ordered Ga0.5Al0.5As0.5Sb0.5 [Pmm2], at 1.5 GPa; PET-OMat-S (machine-learned potential); Tr(κ_L)/3 at room temperature: 29.55 W/(m·K); Tr(κ_L)/3 at room temperature with zero isotopic mass variance: 29.99 W/(m·K)
Mn2FeIn [P4/mmm]; HISS (remark: doubtful: this method may have relaxed the cell to another structure than the given one); DOS near E_F (about ±0.2 eV): 0.224 states/eV per atom; spin polarization ratio near the Fermi energy: 2.43 %; maximum local spin moment: 4.359 Bohr magnetons
ordered Ga0.25Al0.75N [P-4m2], -1% biaxial strain in the (100) plane; DFT (r2SCAN); strain energy: 3.383 meV atom⁻¹; ⟨σ_∥⟩ (tension positive): -4.807 GPa
Sr2ScTaO6 [I4/m]; DFT (r2SCAN); conduction-band effective mass: 0.71 m_0
hexagonal C40 TiSi2; rVV10; DOS near E_F (about ±0.2 eV): 0.427 states/eV per atom
Fe3Mo3Ge2 [R32]; hybrid DFT (HSE06) (remark: doubtful); formation energy: 0.13 eV per atom
Rb3TeF [Pm-3m], +3% biaxial strain in the (001) plane; DFT (LDA); atomic volume: 32.1 Å³/atom
InAl5P3Sb3 [P3m1]; HISS; theoretical minimum vertical band gap: 0.558 eV
Sc2AlN3 [P-3m1], -0.5% biaxial strain in the (0001) plane; SCAN; theoretical electronic band gap: 0.75 eV
SnPb2O4 [P1], +3% biaxial strain in the (001) plane; hybrid DFT (HSE06); theoretical minimum vertical band gap: 2.827 eV
Zr6PtBiSb [P-6]; OFR2; theoretical electronic band gap: 0.00 eV
Hf3TaN4 [Pmm2]; DFT (r2SCAN); maximum first-shell bond length around hafnium: 2.274 Å
ordered AuAl0.5Ga0.5S2 [I-4]; WC; conduction-band effective mass: 0.10 m_0
Mn2GeTe4 [I-42m]; SevenNet-l3i5 (machine-learned potential) (remark: doubtful: it relaxed to a cell whose proportions differ from the given one's by over 8%); compression modulus: 20 GPa
GaO [Immm]; GFN1-xTB (tight binding) (remark: doubtful: it relaxed to a cell whose proportions differ from the given one's by over 8%); atomic volume: 14.6 Å³/atom
ScZr2NbO8 [I-4]; DFT-PBEsol; lowest q = 0 optical phonon frequency ν_opt (minus sign if imaginary): 97.79 cm^-1; mean high-frequency relative permittivity: 5.720; mean long-wavelength refractive index: 2.392; optical anisotropy Δn (n_e − n_o): -0.126
CsAg2RhF6 [R-3], +1.6% uniaxial strain along [11-20]; DFT-PBEsol; static ε_r: 7.1
Zr2TiAu [P4/mmm], on the lattice of Zr2TiCu; WC+SOC (remark: doubtful); Fermi velocity averaged over the Fermi surface: 2.667 10⁵ m/s
Zr5NbN6 [P-6m2]; r²SCAN+SOC; theoretical electronic band gap: 0.00 eV
Pt5In [P-62m], -1.6% biaxial strain in the (0001) plane; mBEEF; DOS near E_F (about ±0.2 eV): 1.032 states/eV per atom; strain energy: 8.304 meV atom⁻¹; ⟨σ_∥⟩ (tension positive): -5.472 GPa
GaCl [C2/m]; HSE06+D3; lowest q = 0 optical phonon frequency ν_opt (minus sign if imaginary): 71.46 cm^-1
Ca2MgO3 [Immm]; evGW0@r²SCAN; theoretical minimum vertical band gap: 6.593 eV
BeSiP2 [I-42d]; DFT-PBEsol; formation energy: -0.38 eV per atom
GaB2P3 [P3m1], at 4 GPa; B3PW91; theoretical electronic band gap: 1.11 eV